{"compound": "Rh(EtCp)(cod) adsorbed on Rh(111)", "system": "cod: 1,5-cyclooctadiene", "method": "r²SCAN+rVV10//rev-vdW-DF2", "remark": "the same calculation in rev-vdW-DF2 missed its lab check; the slab's lower magnetic state isn't used", "Ead (negative = bound) [eV]": -1.96, "formation energy with Rh(s), CH₄(g) and H₂(g) as reference states [eV]": 14.90}
{"compound": "gas-phase dissociative electron attachment e⁻ + Ta(NtBu)Cl3 → TaCl3⁻ + NtBu", "method": "ωB97M-V//ωB97X-D3(BJ)", "remark": "not checked against measurements; a ground state's spin is unsure", "thermodynamic threshold energy at 0 K [eV]": 4.78}
{"compound": "amorphous oxide with a metal composition of In:Ga:Zn = 2:2:1", "system": "14 Zn atoms, pristine, quenched model 2", "method": "r2SCAN", "remark": "not checked against measurements; a learned potential made the glass", "mean initial-state Zn 1s BE shift of the 11 atoms with 4 O nearest neighbors (vs. the overall Zn mean) [eV]": -0.08, "mean initial-state Zn 1s BE shift of the 3 atoms with 5 O nearest neighbors (vs. the overall Zn mean) [eV]": 0.28}
{"compound": "CH₃NC(CH₃)NCH(ads) → CH₃NC(CH₃)NC(ads) + H(ads) on the Ru(0001) surface", "method": "r²SCAN+rVV10//rev-vdW-DF2", "remark": "the same calculation in rev-vdW-DF2 missed its lab check", "activation energy from the adsorbed reactant [eV]": 0.51}
{"compound": "B at the Σ5 (310)[001] symmetric tilt grain boundary in fcc Ir", "system": "one solute atom per 0.94 nm²", "method": "r2SCAN", "remark": "not checked against measurements", "interstitial-solute surface segregation energy, bulk Ir reference, as-cleaved solute position (negative for favorable segregation) [eV]": -2.06}
{"compound": "gas-phase reaction BCl(OiPr)2 → B(OiPr)2 + Cl", "method": "a collision-limit estimate on r²SCAN-D4//PBE0-D3(BJ)", "remark": "not checked against measurements", "upper-bound log10 k(p→∞) at 200 °C, with k in s⁻¹": -38.0, "upper-bound log10 k(p→∞) at 300 °C, with k in s⁻¹": -28.3, "upper-bound log10 k(p→∞) at 400 °C, with k in s⁻¹": -21.5}
{"compound": "S adsorbed on Si(100)-(2×1):Cl, one Cl per dimer atom", "system": "adsorbate surface density 0.85 × 10¹⁸ m⁻²", "method": "HSE06-D3//r²SCAN+rVV10", "remark": "not checked against measurements; a bond of the surface opens", "energy of adsorption, negative when adsorption is favorable [eV]": -4.23}
{"compound": "interstitial H in non-crystalline In-Zn oxide of metal ratio In:Zn = 1:5", "system": "mean of the values at the individual sites", "method": "HISS", "remark": "a learned potential made the glass; not checked against measurements", "lowest single-hop barrier, charge +1, proton hopping to another O [eV]": 0.71}
{"compound": "monoclinic hafnium oxide", "space_group": "P2₁/c", "system": "point defect Ruᵢ, total magnetization (μB): 1 for q = +3, 2 for q = +2", "method": "r2SCAN", "remark": "a lower electronic state was found; the spin is unsure; such values missed their lab check", "luminescence band width at 0 K for capture of an electron by the defect with charge +3 [eV]": 0.63}
{"compound": "CH3I adsorbed on N/Ti-terminated TiN(100)", "method": "optB88-vdW//rev-vdW-DF2", "remark": "the same calculation in rev-vdW-DF2 missed its lab check", "Ead (negative = bound) [eV]": -0.61, "ΔE_form with CH₄, HI and H₂ gases as the energy reference [eV]": 0.02}
{"compound": "TiO₂ (anatase, 16 f.u.) with Be on 1 of the Ti sites and 2 H in interstitial positions", "system": "minimum-energy configuration among those examined, symmetry P1, at zero applied stress, ideal anatase axes ordered a ≤ b", "method": "r²SCAN+rVV10", "remark": "this method missed its lab check", "soft-mode frequency ωs in the a direction [1/cm]": 235, "polar soft-mode frequency ωSM along b [1/cm]": 258, "soft-mode frequency along the c axis [1/cm]": 331, "fraction of the a-axis ionic permittivity due to the soft mode": 0.18, "soft-mode fraction of the ionic dielectric tensor component ε_ion,bb": 0.28, "soft-mode fraction of the ionic dielectric tensor component ε_ion,cc": 0.19}
{"compound": "Ga-Zn-O in the amorphous phase (Ga:Zn at. ratio 2:1)", "system": "Ga atom (bonded to 4 O at 1.81 to 1.90 Å) (the lower in coupling of 2 such), pristine, quenched model 1", "method": "r2SCAN", "remark": "such values missed their lab check; a learned potential made the glass", "NQCC C_Q for Ga-71 [MHz]": 14.7, "electric field gradient asymmetry parameter": 0.87}
{"compound": "gas-phase ion-pair formation e⁻ + Nb(vinyl)Cl4 → Nb(vinyl)Cl3⁺ (rearranged) + Cl⁻ + e⁻", "method": "B2GP-PLYP-D3(BJ)//ωB97X-D3(BJ)", "remark": "not checked against measurements", "thermodynamic threshold energy at 0 K [eV]": 6.89}
{"compound": "P21/c monoclinic phase of HfO₂ with Ti dopants occupying 12.5% of cation sites", "system": "epitaxially strained to the (111) plane of the polar phase at -2% biaxial strain, in its own lowest-energy orientation, single Hf₂₈Ti₄O₆₄ SQS", "method": "PBEsol", "remark": "not checked against measurements; the monoclinic phase is strongly distorted", "average clamped static dielectric constant": 25.0, "static out-of-plane κ at fixed strain, long axis ≈55° and twofold axis ≈55° from the film normal, normal within its acute angle": 24.1, "one third of the trace of the optical dielectric tensor": 5.21, "smallest eigenvalue of the static εr tensor at zero strain change": 16.3, "intermediate principal component of the static permittivity tensor (clamped)": 23.9, "largest eigenvalue of the static dielectric tensor at fixed strain": 34.9}
{"compound": "individual Bi atom on a free-standing 1H-MoS₂ membrane with a defect cut from its upper face by removing one Mo and three S atoms bonded to it", "system": "transition state for permeation through the layer", "method": "r²SCAN+rVV10", "sheet deformation energy [eV]": 2.53}
{"compound": "amorphous In-Ga-Zn oxide (In:Ga:Zn = 2:3:1)", "system": "In atom (bonded to 5 O at 2.13 to 2.19 Å), defect-free, quenched sample 2", "method": "HSE06 on r²SCAN geometries", "remark": "such values missed their lab check, which had only other elements; a learned potential made the glass", "¹¹⁵In NMR quadrupolar coupling parameter C_Q [MHz]": 213}
{"compound": "Si at the bcc Mo Σ9 (114)[1-10] symmetric tilt GB", "system": "solute in its most stable interstitial site, area per solute 0.84 nm²", "method": "r2SCAN", "remark": "this method missed its lab check", "energy of the segregated solute minus that of the solute on a substitutional site in bulk Mo [eV]": -0.30}
{"compound": "VAl₁₀", "space_group": "Fd-3m", "method": "r²SCAN+rVV10//rev-vdW-DF2", "remark": "not checked against measurements", "ΔfG at T = 200 °C within the harmonic approximation [eV/atom]": -0.081, "ΔfG at T = 300 °C within the harmonic approximation [eV/atom]": -0.079, "ΔfG at T = 400 °C within the harmonic approximation [eV/atom]": -0.076}
{"compound": "gas-phase dissociative electron attachment e⁻ + MoMeCl3 → MoMeCl2 + Cl⁻", "method": "PBE0-D3(BJ)//ωB97X-D3(BJ)", "remark": "not checked against measurements", "thermodynamic threshold energy at 0 K [eV]": 0.24}
{"compound": "vacuum-separated Hf₀.₅Zr₀.₅O₂ (110) slab containing 6 cation planes and constructed from the tetragonal structure (space group P42/nmc)", "system": "cations ordered in alternating Hf and Zr planes, 2 HF added to each face of the 26 Å² surface cell, Miller indices for a 3.6 × 3.6 × 5.2 Å cell", "method": "r²SCAN on r²SCAN+rVV10 geometries", "remark": "not checked against measurements", "energy of the uncleaved crystal above the bulk monoclinic phase (space group P21/c) [meV per cation]": 114.1}
{"compound": "gallium in place of an tantalum atom in amorphous Ta₄N₅", "system": "avg. over sites", "method": "PBEsol on r²SCAN geometries", "remark": "not checked against measurements; a learned potential made the glass; only 2 sites gave a value; sites were chosen for an easy hop of the host's atom", "impurity–vacancy binding energy with a neighboring V_Ta (positive values mean attraction) [eV]": -0.03, "barrier to jump into a neighbouring Ta vacancy [eV]": 0.28}
{"compound": "reactant complex of the gas-phase ligand exchange Co(tmeda)Cl2 + AlH3 → CoH(tmeda)Cl + AlH2Cl", "system": "quartet; tmeda: tetramethylethylenediamine", "method": "ωB97M-V//ωB97X-D3(BJ)", "remark": "not checked against measurements", "relative enthalpy at 298 K (vs. separated reactants) [kJ/mol]": -96.2}
{"compound": "aqueous cleavage of the Ge-O bond of Ge(GeH3)3-OH (a cluster model of germanium) by F⁻", "system": "1 M etchant, 3 more waters treated explicitly, associative channel", "method": "LC-ωPBE-D3(BJ)/SMD//B3LYP-D4", "remark": "this method missed its lab check; no saddle was found, so a constrained structure stands in for it", "first transition-state free energy referenced to the reactants at infinite separation (germanium–fluorine bond formation, 25 °C) [kJ/mol]": 62.7}
{"compound": "bilayer of WSSe (Se-W-S from the bottom) on WSe2 in AbA AcA stacking", "system": "stacking listed bottom to top, anions in uppercase, layers strained to a common in-plane lattice constant", "method": "LDA", "remark": "not checked against measurements", "stacking energy relative to AbA BaB [meV per unit cell]": 72.13, "vertical separation between the closest atomic planes of neighboring layers [angstrom]": 3.770, "out-of-plane potential difference (top minus bottom, in vacuum) [mV]": -686.1}
{"compound": "gas-phase Pt(CO)(PF₃)⁺ production via e⁻ + Pt(CO)₂(PF₃) → Pt(CO)(PF₃)⁺ + CO + 2e⁻", "method": "r²SCAN-D4//ωB97X-D3(BJ)", "remark": "not checked against measurements", "thermodynamic threshold energy at 0 K [eV]": 10.30}
{"compound": "Cu_4 cluster on α-cristobalite SiO₂(101) (2.4 OSiMe3/nm², 2.4 OH/nm²)", "system": "before reaction with the surface", "method": "PBEsol", "remark": "the same calculation in r2SCAN+rVV10 missed its lab check; may include a change of the surface itself; an atom lies within the surface; the flat form isn't level", "energy of the heaped or upright form less the flat-lying form [eV]": -0.33}
{"compound": "electron-attachment-induced fragmentation of vapor-phase ZrI₄ into ZrI₃⁻ and neutral I", "method": "B2GP-PLYP-D3(BJ)//ωB97X-D3(BJ)", "remark": "not checked against measurements; a ground state's spin is unsure", "thermodynamic threshold energy at 0 K [eV]": 1.97}
{"compound": "wurtzite gallium nitride", "space_group": "P6₃mc", "system": "point defect Si_N, overall spin moment 1 μB when the defect charge is +2, 2 μB when it is +1, metastable arrangement when it is +1", "method": "DD-r²SCAN", "remark": "it has rearranged away from the named sites; one charge is never the lowest (negative U); the same atoms are lower as another defect; such values missed their lab check", "vertical PL energy, conduction band electron captured by the defect at q = +2 [eV]": 0.29, "Franck-Condon photoionization energy for electron release from charge +1 [eV]": 1.83, "Eem for hole capture at q = +1 (vertical, if radiative) [eV]": 1.86, "vertical absorption energy for exciting a valence band electron to the defect at charge +2 [eV]": 3.40}
{"compound": "Ni₃Si (trinickel silicide)", "space_group": "Pm-3m", "system": "off-stoichiometric, +0.2 at.% Si", "method": "PBEsol + dilute-defect thermodynamics", "remark": "the same calculation in r2SCAN missed its lab check on diffusion in compounds", "Ea,eff(V_Ni, 300 °C), formation plus migration [eV]": 2.45, "Ea,eff(V_Si, 300 °C), formation plus migration [eV]": 5.54, "Arrhenius activation energy of Si antisite-vacancy pair diffusion at 300 °C, including defect formation and migration [eV]": 2.18, "effective activation energy for divacancy-mediated diffusion at 300 °C (formation + migration) [eV]": 5.28, "effective activation energy for diffusion via the Ni interstitial at 300 °C (formation + migration) [eV]": 4.10, "effective activation energy for diffusion via the Si interstitial at 300 °C (formation + migration) [eV]": 3.72}
{"compound": "O⁻ production by DEA to gas-phase SnOF with SnF as the neutral fragment", "method": "CCSD(T)//ωB97X-D3(BJ)", "remark": "not checked against measurements", "thermodynamic threshold energy at 0 K [eV]": 2.01}
{"compound": "amorphous WO₃, OH coverage 4.1 nm⁻² (native WOx model)", "system": "reaction O-H* + RuO4 → O-RuO3(OH)*, 10 Pa gas pressure, 1.46 nm² cell", "method": "transition-state theory on rev-vdW-DF2//r²SCAN+rVV10", "remark": "this method missed its lab check on sticking probabilities; a lower path may exist; one patch of a glass that a learned potential made; the product can fall back, so it assumes a further step that takes 1 s; the product isn't quite the equation's; with estimated vibrations", "log10 of the net turnover frequency in s⁻¹ at 150 °C, neglecting competing reactions": -17.3, "log10 of the net turnover frequency in s⁻¹ at 250 °C, neglecting competing reactions": -16.2, "log10 of the net turnover frequency in s⁻¹ at 350 °C, neglecting competing reactions": -15.5, "log10 of the net turnover frequency in s⁻¹ at 450 °C, neglecting competing reactions": -14.9}
{"compound": "gas-phase dissociation Ru(O)H2⁺ (rearranged) → RuH2⁺ (rearranged) + O", "method": "ωB97M-V//ωB97X-D3(BJ)", "remark": "not checked against measurements; unsure, as CCSD(T) disagrees", "energy of dissociation at 0 K [eV]": 4.30}